DFT results

ωB97X-D3(BJ) run on the reactant complex of the gas-phase ligand exchange CoCl2 + Zn(C2H5)2 → Co(C2H5)Cl + Zn(C2H5)Cl, quartet finished: distance between the Co and Cl atoms whose bond is broken in the reaction = 2.17 Å, MBO of the Co–Cl bond that breaks in the reaction = 0.88, distance between the Zn and C atoms whose bond is broken in the reaction = 1.98 Å, MBO of the Zn–C bond that breaks in the reaction = 0.91, distance between the Co and C atoms that become bonded in the reaction = 3.56 Å, Mayer bond order of the Co–C bond formed in the reaction = 0.00
ωB97X-D3(BJ) run on the gas-phase insertion Co(tmeda)Cl2 + SiF2 → Co(SiClF2)(tmeda)Cl, tmeda: tetramethylethylenediamine finished: Co–Cl bond distance (reacting bond, first reactant) = 2.21 Å, Co–Cl Mayer bond order in the first reactant (reacting bond) = 0.85, q_Hirshfeld(Co) in the first reactant = 0.26 e